Simulation summary

TiSiC2 (#186), uniaxial strain ε = +0.8% along [0001] / MACE-MPA-0 (machine-learned potential) / volume: 12 Å³/atom